Calculated properties

crystal	space group	functional	result
B1 LiCl	-	r²SCAN	density of states effective mass for electrons 0.48 m0; conduction-band effective DOS at 300 K 8.3e+18 cm⁻³; energy separation to the next conduction band 4.95 eV; mh* 1.8 m0; m*_DOS,h 11 m0; effective density of states in the valence band at 300 K 8.6e+20 cm⁻³
K2AcNpTe4	P2/m	r2SCAN+rVV10	hole mass along an axis tilted 3° from [101] 1.2 m0; hole effective mass along the b axis 1.5 m0; m*h (∥ [10−1]) 21 m0
rhombohedral BiSiSe₃	No. 148	r2SCAN+rVV10	number of electrons in occupied 6s states per Bi atom 2.0; occupied Bi 6s band centre relative to the VBM -10.72 eV; number of electrons in occupied 6p states per Bi atom 2.3; number of electrons in occupied 3p states per Si atom 2.4; number of electrons in occupied 4p states per Se atom 4.5; occupied Se 4p band centre relative to the VBM -2.92 eV
Cu3CoS4	I-42m	r²SCAN	volume dependence of the magnetic moment, ∂ln m/∂ln V 1.74; bulk modulus (K) 87.4 GPa
orthorhombic Rb₃TaTe₂S₂	No. 42	r2SCAN+rVV10	NN Ta–S separation 2.25 angstrom; NN Ta–Te separation 2.66 angstrom; NN Rb–S separation 3.30 angstrom
n = 3 Ruddlesden-Popper Ca₄Ti₃O₁₀	-	r²SCAN	number of electrons in occupied 3d states per Ti atom 2.0; occupied Ti 3d band centre relative to the VBM -2.98 eV; number of electrons in occupied 2p states per O atom 5.1; occupied O 2p band centre relative to the VBM -1.88 eV
orthorhombic BaZrTe₃	No. 62	r2SCAN+rVV10	hole effective mass along the b axis 0.32 m0; effective mass of holes in the a direction 0.72 m0; mh* along c 1.9 m0
tetragonal CaYMgZn	No. 99	r²SCAN	wavelength of the reflectance dip 460 nm; reflectance R(λ_dip) 50 %
trigonal Ba₃Mn₂ScO₉	No. 164	r2SCAN+U	density of states at the Fermi energy 0.30 per eV per atom
Er5Au2Bi	I4/mcm	r²SCAN	Bader volume averaged over Er sites 19.5 Å^3; Bader volume averaged over Au sites 33.5 Å^3; Bader volume averaged over Bi sites 42.3 Å^3
Y2Ni3Ir	R-3m	r²SCAN	K0 149 GPa
trigonal PrNdO₂(CN₂)	No. 156	r²SCAN	cell volume per atom 16 A^3/atom
monoclinic TlCrGeS₃	No. 11	r²SCAN	E_hull 29 meV/atom; cohesive energy Ec 3.73 eV atom⁻¹; ρ 5.17 g/cc; formation energy with SOC -0.648 eV atom⁻¹
manganotapiolite (MnTa₂O₆)	-	r2SCAN+U	formation energy from the elements -3.0 eV atom⁻¹
ZnPo	F-43m	r2SCAN+rVV10	Pugh ratio (K/G) 2.25; longitudinal wave velocity 3.11 km s⁻¹; sound velocity vT (shear mode) 1.64 km s⁻¹; mean sound velocity vm 1.84 km s⁻¹; characteristic Debye temperature Θ 174 K; κ_min 0.36 W/m-K
tetragonal YMg₉Pd₂	No. 141	r²SCAN	cell volume per atom 21 A^3/atom
cubic Ba₄Ga₆O₁₂S	No. 217	r2SCAN shifted to the HSE06 gap	refractive index in the long-wavelength limit 1.73; high-frequency relative permittivity 3.00; refractive index at 589 nm 1.77; Abbe no. 28; direct optical absorption onset E_onset at 1 μm⁻¹ 3.70 eV; calculated optical absorption onset relative to Eg 0.20 eV
triclinic Lu₃Y₅O₁₂	No. 1	r²SCAN	r2SCAN band gap without spin-orbit coupling 4.42 eV
orthorhombic C₆H₈NNaO₅	No. 46	r2SCAN+rVV10	abs(CQ) for N 1.24 MHz; highest-frequency N NQR line 1.10 MHz
tetragonal Co₃RuIr₄	No. 123	r²SCAN	volume dependence of the magnetic moment, ∂ln m/∂ln V 1.35; bulk modulus (K) 286 GPa
triclinic C₁₂H₁₈ClIrO	No. 2	r2SCAN+rVV10	cell volume per atom 9 A^3/atom
cubic Ni₃Te₄	No. 227	r²SCAN	Bader volume averaged over Ni sites 13.6 Å^3; Bader volume averaged over Te sites 27.7 Å^3
orthorhombic KFeF₄	No. 63	r2SCAN+U	c-axis electron effective mass 42 m0; effective electron mass in the a direction 46 m0
trigonal Fr₂KBr₃	No. 164	r2SCAN+rVV10 shifted to the HSE06 gap	direct optical absorption onset E_onset at 1 μm⁻¹ 5.14 eV; calculated optical absorption onset relative to Eg 0.05 eV; direct optical absorption onset E_onset at 10 μm⁻¹ 6.07 eV; absorption coefficient at 589 nm from direct transitions 0.00 per μm; η_max of an ideal 0.5 μm thick solar cell (direct transitions only) 0.0 %